Te<sub>2</sub>Ti (space group No. 186) was studied in r2SCAN+rVV10, where its reflectance dip wavelength equals 630 nm and its reflectivity at the dip wavelength equals 30 %.
Within r2SCAN, Mg4P6ON12 (space group I-43m) is found to have an average electron effective mass of 0.65 m_e.
CoYZn<sub>11</sub> (space group No. 12) was studied in r2SCAN, where its volume equals 15 Å³ per atom.
YPdIn5 (space group P4/mmm) was studied in r2SCAN, where its elastic constant C<sub>11</sub> equals 120 GPa, its elastic constant C<sub>12</sub> equals 35.7 GPa, its elastic constant C<sub>13</sub> equals 52.5 GPa, its elastic constant C<sub>33</sub> equals 115 GPa, its elastic constant C<sub>44</sub> equals 22.7 GPa and its elastic constant C<sub>66</sub> equals 29.0 GPa.
AsBa<sub>2</sub>In<sub>2</sub>Sn<sub>2</sub> (space group No. 12) was studied in r2SCAN, where its elastic constant C<sub>44</sub> equals 16.8 GPa, its elastic constant C<sub>55</sub> equals 17.7 GPa, its elastic constant C<sub>66</sub> equals 6.6 GPa, its elastic constant C<sub>15</sub> equals 17.5 GPa, its elastic constant C<sub>25</sub> equals -1.9 GPa and its elastic constant C<sub>35</sub> equals 0.2 GPa.
Within r2SCAN, NiZn<sub>6</sub>Zr<sub>2</sub> (space group No. 164) is found to have an E<sub>f</sub> of -0.3 eV atom⁻¹.
As<sub>2</sub>BaRh (space group No. 42) was studied in r2SCAN, where its number of 4p electrons per arsenic atom in filled states equals 3.8 and its As 4p-band center vs. E<sub>F</sub> (occupied states) equals -3.40 eV.
NaMoF4 (space group P21/c) was studied in HSE06, where its largest absolute integrated magnetization in any Mo atomic sphere equals 1.68 μB.